| compound | space group | functional | result |
|---|---|---|---|
| monoclinic Ca2NiVO6 | P21/m, no. 11 | r2SCAN+U | nearest-neighbour bond length d(V–O) 1.85 Å; nearest-neighbour bond length d(Ni–O) 1.91 Å; nearest-neighbour bond length d(Ca–O) 2.29 Å |
| triclinic C11H19Cl2FeN2PS | P-1, no. 2 | r2SCAN+rVV10 | nearest-neighbour bond length d(Fe–Cl) 2.23 Å; nearest-neighbour bond length d(H–Cl) 2.23 Å |
| cubic Cs2NaRhI6 | Fm-3m, no. 225 | r2SCAN+rVV10 | nearest-neighbour bond length d(Rh–I) 2.69 Å; nearest-neighbour bond length d(Na–I) 3.09 Å; nearest-neighbour bond length d(Cs–I) 4.09 Å |
| orthorhombic La2Mg4IrAg | Amm2, no. 38 | r2SCAN meta-GGA | nearest-neighbour bond length d(Mg–Ir) 2.77 Å; nearest-neighbour bond length d(Mg–Ag) 2.89 Å; nearest-neighbour bond length d(La–Ir) 2.93 Å; nearest-neighbour bond length d(La–Ag) 3.00 Å |
| cubic Zr6PtBi | Pm-3, no. 200 | r2SCAN meta-GGA | nearest-neighbour Zr–Zr distance 2.66 Å; nearest-neighbour bond length d(Zr–Pt) 3.08 Å; nearest-neighbour bond length d(Zr–Bi) 3.13 Å |
| monoclinic ZrAgAu6 | C2/m, no. 12 | r2SCAN meta-GGA | nearest-neighbour Au–Au distance 2.89 Å; nearest-neighbour bond length d(Zr–Au) 2.91 Å; nearest-neighbour bond length d(Ag–Au) 2.92 Å |
| monoclinic Zr2TiNiPd3As4 | Pm, no. 6 | r2SCAN meta-GGA | nearest-neighbour bond length d(Ni–As) 2.40 Å; nearest-neighbour bond length d(Pd–As) 2.47 Å; nearest-neighbour bond length d(Ti–As) 2.54 Å; nearest-neighbour bond length d(Zr–As) 2.73 Å |
| tetragonal Mg2CoPt9 | P4/mmm, no. 123 | r2SCAN meta-GGA | nearest-neighbour bond length d(Co–Pt) 2.73 Å; nearest-neighbour Pt–Pt distance 2.73 Å; nearest-neighbour bond length d(Mg–Pt) 2.76 Å |
| orthorhombic Hf2Pd8P | Immm, no. 71 | r2SCAN meta-GGA | nearest-neighbour bond length d(Pd–P) 2.26 Å; nearest-neighbour Pd–Pd distance 2.74 Å; nearest-neighbour bond length d(Hf–Pd) 2.79 Å |
| trigonal CaNpZrO6 | P-31c, no. 163 | r2SCAN+U | nearest-neighbour bond length d(Np–O) 2.07 Å; nearest-neighbour bond length d(Zr–O) 2.11 Å; nearest-neighbour bond length d(Ca–O) 2.42 Å |
| orthorhombic CrRh2Al8 | Immm, no. 71 | r2SCAN meta-GGA | nearest-neighbour bond length d(Cr–Al) 2.55 Å; nearest-neighbour bond length d(Rh–Al) 2.56 Å |
| monoclinic Pd8GeP2 | C2/m, no. 12 | r2SCAN meta-GGA | nearest-neighbour bond length d(Pd–P) 2.28 Å; nearest-neighbour bond length d(Pd–Ge) 2.51 Å |
| orthorhombic C14H20CaO2 | Fdd2, no. 43 | r2SCAN+rVV10 | nearest-neighbour bond length d(H–C) 1.08 Å; nearest-neighbour bond length d(C–O) 1.43 Å; nearest-neighbour bond length d(Ca–O) 2.42 Å |
| Cs2RbHg2F7 | I4/mmm | r2SCAN meta-GGA | nearest-neighbour bond length d(Hg–F) 2.25 Å; nearest-neighbour bond length d(Cs–F) 2.94 Å; nearest-neighbour bond length d(Rb–F) 3.14 Å |
| orthorhombic Sr2Fe2O5 | Fmmm, no. 69 | r2SCAN+U | nearest-neighbour bond length d(Fe–O) 1.87 Å; nearest-neighbour bond length d(Sr–O) 2.39 Å |
| Sr3Pd2Au9 | Immm | r2SCAN meta-GGA | nearest-neighbour Au–Au distance 2.73 Å; nearest-neighbour bond length d(Pd–Au) 2.81 Å; nearest-neighbour bond length d(Sr–Pd) 3.15 Å; nearest-neighbour bond length d(Sr–Au) 3.24 Å |
| CaIn2TiO6 | R3 | r2SCAN meta-GGA | nearest-neighbour bond length d(Ti–O) 1.94 Å; nearest-neighbour bond length d(In–O) 2.09 Å; nearest-neighbour bond length d(Ca–O) 2.24 Å |
| monoclinic Mn2VTe4 | C2/m, no. 12 | r2SCAN meta-GGA | nearest-neighbour bond length d(Mn–Te) 2.77 Å; nearest-neighbour bond length d(V–Te) 2.77 Å |
| orthorhombic V6Mo5Cr | Cmmm, no. 65 | r2SCAN meta-GGA | nearest-neighbour bond length d(V–Cr) 2.62 Å; nearest-neighbour bond length d(V–Mo) 2.62 Å |
| rhombohedral SrPd4Zn2Al | R-3m, no. 166 | r2SCAN meta-GGA | nearest-neighbour bond length d(Pd–Al) 2.42 Å; nearest-neighbour bond length d(Pd–Zn) 2.55 Å; nearest-neighbour bond length d(Sr–Pd) 3.20 Å |
| orthorhombic CsEr2Cu3Se5 | Cmcm, no. 63 | r2SCAN meta-GGA | nearest-neighbour bond length d(Cu–Se) 2.36 Å; nearest-neighbour bond length d(Er–Se) 2.80 Å; nearest-neighbour bond length d(Cs–Se) 3.49 Å |
| trigonal CaYIrO6 | P-31c, no. 163 | r2SCAN meta-GGA | nearest-neighbour bond length d(Ir–O) 1.90 Å; nearest-neighbour bond length d(Y–O) 2.24 Å; nearest-neighbour bond length d(Ca–O) 2.37 Å |
| monoclinic Sc2In3PuTe6 | C2/m, no. 12 | r2SCAN+rVV10 | nearest-neighbour bond length d(Sc–Te) 2.95 Å; nearest-neighbour bond length d(Pu–Te) 3.11 Å; nearest-neighbour bond length d(In–Te) 3.26 Å |
| monoclinic ErCuW2O8 | P2/c, no. 13 | r2SCAN meta-GGA | nearest-neighbour bond length d(W–O) 1.79 Å; nearest-neighbour bond length d(Cu–O) 2.03 Å; nearest-neighbour bond length d(Er–O) 2.19 Å |
| monoclinic Li2NpPuS4 | P2/m, no. 10 | r2SCAN meta-GGA | nearest-neighbour bond length d(Li–S) 2.77 Å; nearest-neighbour bond length d(Np–S) 2.79 Å; nearest-neighbour bond length d(Pu–S) 2.79 Å |
| monoclinic Hf3BSe3 | P21/m, no. 11 | r2SCAN meta-GGA | nearest-neighbour bond length d(Hf–B) 2.36 Å; nearest-neighbour bond length d(Hf–Se) 2.63 Å |
| orthorhombic Sc5Ga2Sn2 | Cmce, no. 64 | r2SCAN meta-GGA | nearest-neighbour Ga–Ga distance 2.59 Å; nearest-neighbour bond length d(Sc–Ga) 2.84 Å; nearest-neighbour bond length d(Sc–Sn) 2.93 Å |
| Ba3Cu2Ga9 | Immm | r2SCAN meta-GGA | nearest-neighbour bond length d(Cu–Ga) 2.51 Å; nearest-neighbour Ga–Ga distance 2.65 Å; nearest-neighbour bond length d(Ba–Ga) 3.36 Å; nearest-neighbour Ba–Ba distance 3.63 Å |
| hexagonal Mg3Ir3Cu2B | P-62m, no. 189 | r2SCAN meta-GGA | nearest-neighbour bond length d(Ir–B) 2.22 Å; nearest-neighbour bond length d(Mg–Cu) 2.57 Å |
| monoclinic Ca6Bi2P | P21/c, no. 14 | r2SCAN+rVV10 | nearest-neighbour bond length d(Ca–P) 2.76 Å; nearest-neighbour bond length d(Ca–Bi) 3.20 Å |
| La6CS5 | C2/m | r2SCAN meta-GGA | nearest-neighbour bond length d(La–C) 2.73 Å; nearest-neighbour bond length d(La–S) 2.93 Å |
| orthorhombic Ca2PdO3 | Immm, no. 71 | r2SCAN meta-GGA | nearest-neighbour bond length d(Pd–O) 1.96 Å; nearest-neighbour bond length d(Ca–O) 2.27 Å |